DFT-r2SCAN gives Re at the Σ11 (113)[1$\bar{1}$0] symmetric tilt grain boundary in bcc Mo (one solute atom per 0.99 nm²) (remark: not checked against measurements) a ΔE$_{seg}$,FS from substitutional bulk Mo, solute in as-cleaved position, negative if bound of 0.18 eV.